DFT results

PBE gives the neutral N interstitial (N_i) in Ru2CoCuAl8 (P4/mmm) (24-atom cell, μ_i = μ_i(pure element)) an energy of formation of -0.40 eV. Measurements on RbNiCl3 (P63/mmc) find an ordered moment of 1.3 μB (for Ni, extrapolated to 0 K, neutron diffraction). r²SCAN predicts that rubidium nickel trichloride (P63/mmc) (remark: not the ground state) has a largest local spin magnetic moment μ_spin of 1.593 μB. MACE-MPA-0 (machine-learned potential) predicts that PtNiTe2 (R3m) has a compression modulus of 41 GPa. PBE predicts that zirconium orthogermanate (I-4m2) (remark: doubtful: it includes the strain energy of another functional's geometry) has a formation energy of -2.41 eV/atom. r2SCAN+SOC gives the (010) surface plane of BaAg2TiS4 (I222) (d_slab = 7.0 Å) (remark: doubtful: it includes the strain energy of another functional's geometry) a specific surface energy of 0.26 J/m². PBEsol predicts that GaVC2 (P63mc) has a hole effective mass m_h* harmonically averaged over directions of 0.519 mₑ, a G_H of 56.13 GPa, a polycrystalline Young's modulus (Hill) of 152.0 GPa, a single-crystal elastic constant C11 of 274.0 GPa and a single-crystal elastic constant C12 of 147.2 GPa. PBEsol gives Mg2TiGeO6 (R3) a lattice constant a of 5.017 Å and a cell length c of 13.76 Å. In the lab, bulk SiO2 (phase not stated) shows a band gap of 9.0 eV (indirect). HSE06@PBE gives the (110) surface plane of orthorhombic tridymite (silicon(IV) oxide) (C2221) (d_slab = 4.4 Å) a calculated electronic band gap of 7.28 eV. LDA gives a neutral Sn vacancy in cubic BaSnO3 (Pm-3m) (35-atom cell, from the pure elements) (remark: doubtful: it includes the strain energy of another functional's geometry) an energy of formation of 10.73 eV. PBEsol predicts that the (100) surface plane of trisodium orthovanadate (I-42m) (d_slab = 10.0 Å) has an average distance from each atom to its closest neighbor of 1.910 Å, a height difference between the highest and lowest nuclei in the film of 8.997 Å and a shortest interatomic distance d_min of 1.700 Å. B3LYP gives O3-sodium cobalt oxide a calculated lowest direct bandgap of 4.414 eV. PBEsol predicts that NaZnH3 (Pm-3m) has a density of states within about 0.4 eV of the Fermi energy of 0.071 states/eV per atom. optB88-vdW predicts that the (11-20) surface plane of zinc silicon nitride (P3m1) (d_slab = 4.6 Å) has an E_vac − E_CBM of 4.74 eV. PBE predicts that the (11-20) surface plane of Ga2AlB2P5 (R3m) (d_slab = 3.6 Å) has an E_vac − E_CBM of 4.07 eV. r²SCAN gives Pt2Mo-type VNi2 a density of states within about 0.2 eV of the Fermi energy of 0.859 states/eV per atom and an average electron speed at the Fermi level of 3.485 10⁵ m/s. Measurements on Co (Fm-3m) find a mean surface energy of 2.282 J/m² (high temperature, near melting point). PET-OMat-S (machine-learned potential) gives the (111) surface plane of β-cobalt metal (d_slab = 10.0 Å) a specific surface energy of 2.07 J/m².